DFT results

## the reaction HCN* → CH* + N* on Ru(10-15)
harmonic transition-state theory on rev-vdW-DF2 results
remark: this method missed its lab check on barriers
log10 of the forward rate constant in s⁻¹ at 200 °C: 4.0
log10 of the forward rate constant in s⁻¹ at 300 °C: 5.6
log10 of the forward rate constant in s⁻¹ at 400 °C: 6.7
log10 of the reverse rate constant in s⁻¹ at 300 °C, per site at unit coverages: 1.4
log₁₀ of the surface reaction probability per collision from the gas phase at 300 °C: 0.0

## decomposition of adsorbed acetylacetonate to CH<sub>3</sub>C(O)CC(CH<sub>3</sub>)O* and H* over Ir(111), acac: acetylacetonate
harmonic transition-state theory on RPBE//rev-vdW-DF2 results
log10 of the forward rate constant in s⁻¹ at 200 °C: 11.2
log10 of the forward rate constant in s⁻¹ at 300 °C: 11.7
log10 of the forward rate constant in s⁻¹ at 400 °C: 12.0
log10 of the reverse rate constant in s⁻¹ at 300 °C, per site at unit coverages: 5.9

## F atom transfer from adsorbed SiH<sub>2</sub>F to the Si-terminated TaSi<sub>2</sub>(10-12) surface, leaving SiH<sub>2</sub>*
harmonic transition-state theory on r²SCAN+rVV10//rev-vdW-DF2 results
remark: the same calculation in rev-vdW-DF2 missed its lab check on barriers; the surface itself rearranges
log10 of the forward rate constant in s⁻¹ at 200 °C: 8.8
log10 of the forward rate constant in s⁻¹ at 300 °C: 9.4
log10 of the forward rate constant in s⁻¹ at 400 °C: 9.9
log10 of the reverse rate constant in s⁻¹ at 300 °C, per site at unit coverages: 8.8

## H atom transfer from adsorbed CH<sub>3</sub>CH to the Si-terminated NiSi<sub>2</sub>(111) surface, leaving CH<sub>2</sub>CH*
harmonic transition-state theory on r²SCAN+rVV10//rev-vdW-DF2 results
remark: the same calculation in rev-vdW-DF2 missed its lab check on barriers
log10 of the forward rate constant in s⁻¹ at 200 °C: 8.2
log10 of the forward rate constant in s⁻¹ at 300 °C: 9.1
log10 of the forward rate constant in s⁻¹ at 400 °C: 9.7
log10 of the reverse rate constant in s⁻¹ at 300 °C, per site at unit coverages: 6.0

## reaction NH<sub>3</sub>* + F* → NH<sub>2</sub>* + HF* on Al-terminated Al<sub>3</sub>Ti(110)
harmonic transition-state theory on rev-vdW-DF2 results
remark: this method missed its lab check on barriers; a lower minimum lies just before the saddle
200 °C forward rate constant per site at unit coverages, log10(k/s⁻¹): -2.3
300 °C forward rate constant per site at unit coverages, log10(k/s⁻¹): 0.3
400 °C forward rate constant per site at unit coverages, log10(k/s⁻¹): 2.1

## reaction SiN(C(CH3)(NCH3))(CH3)* → Me-amd* + Si* on Ni-terminated δ-Ni2Si(100) (axes b < a < c), Me-amd: N,N'-dimethylacetamidinate
harmonic transition-state theory on optB88-vdW//rev-vdW-DF2 results
remark: the same calculation in rev-vdW-DF2 missed its lab check on barriers; the surface itself rearranges
log10 of the forward rate constant in s⁻¹ at 200 °C: 5.8
log10 of the forward rate constant in s⁻¹ at 300 °C: 7.0
log10 of the forward rate constant in s⁻¹ at 400 °C: 7.8
log10 of the reverse rate constant in s⁻¹ at 300 °C, per site at unit coverages: 8.9

## the reaction O2* → 2 O* on Rh(111) precovered with 4.0 Cl per nm², 1.01 nm² cell
harmonic transition-state theory on RPBE//rev-vdW-DF2 results
log10 of the forward rate constant in s⁻¹ at 200 °C: 10.5
log10 of the forward rate constant in s⁻¹ at 300 °C: 10.9
log10 of the forward rate constant in s⁻¹ at 400 °C: 11.2
log10 of the reverse rate constant in s⁻¹ at 300 °C, per site at unit coverages: -6.6

## elementary step O<sub>2</sub>_ads → 2 O_ads at the Si-terminated Mo<sub>5</sub>Si<sub>3</sub>(110) surface
harmonic transition-state theory on RPBE//rev-vdW-DF2 results
remark: it probably has a faster way to split
log10 of the forward rate constant in s⁻¹ at 200 °C: 12.9
log10 of the forward rate constant in s⁻¹ at 300 °C: 13.0
log10 of the forward rate constant in s⁻¹ at 400 °C: 13.0
log10 of the reverse rate constant in s⁻¹ at 300 °C, per site at unit coverages: -21.6
log₁₀ of the surface reaction probability per collision from the gas phase at 300 °C: 0.0

## CH<sub>3</sub>CH<sub>2</sub>C(ads) → CH<sub>3</sub>CHC(ads) + H(ads) on the Mo(321) surface
harmonic transition-state theory on optB88-vdW//rev-vdW-DF2 results
remark: the same calculation in rev-vdW-DF2 missed its lab check on barriers
log10 of the forward rate constant in s⁻¹ at 200 °C: 11.0
log10 of the forward rate constant in s⁻¹ at 300 °C: 11.4
log10 of the forward rate constant in s⁻¹ at 400 °C: 11.6
log10 of the reverse rate constant in s⁻¹ at 300 °C, per site at unit coverages: 6.3

## CH<sub>3</sub>N* → CH<sub>3</sub>* + N* on Ni/Si-terminated NiSi(111)
harmonic transition-state theory on r²SCAN+rVV10//rev-vdW-DF2 results
remark: the same calculation in rev-vdW-DF2 missed its lab check on barriers
log10 of the forward rate constant in s⁻¹ at 200 °C: -10.1
log10 of the forward rate constant in s⁻¹ at 300 °C: -6.0
log10 of the forward rate constant in s⁻¹ at 400 °C: -3.1
log10 of the reverse rate constant in s⁻¹ at 300 °C, per site at unit coverages: -11.9

## reaction HCl* + O* → OH* + Cl* on Si-terminated MnP-type RhSi(011) (axes b < a < c)
harmonic transition-state theory on r²SCAN+rVV10//rev-vdW-DF2 results
remark: the same calculation in rev-vdW-DF2 missed its lab check on barriers
200 °C forward rate constant per site at unit coverages, log10(k/s⁻¹): 12.4
300 °C forward rate constant per site at unit coverages, log10(k/s⁻¹): 12.5
400 °C forward rate constant per site at unit coverages, log10(k/s⁻¹): 12.6
log10 of the reverse rate constant in s⁻¹ at 300 °C, per site at unit coverages: -8.8

## MoO(NH<sub>2</sub>)* rearrangement to Mo(NH)(OH)* over Mo/N-terminated β-Mo<sub>2</sub>N(001)
harmonic transition-state theory on r²SCAN+rVV10//rev-vdW-DF2 results
remark: the same calculation in rev-vdW-DF2 missed its lab check on barriers; a much lower path may exist
log10 of the forward rate constant in s⁻¹ at 200 °C: -13.0
log10 of the forward rate constant in s⁻¹ at 300 °C: -8.5
log10 of the forward rate constant in s⁻¹ at 400 °C: -5.3
300 °C reverse rate constant, log10(k/s⁻¹): -3.7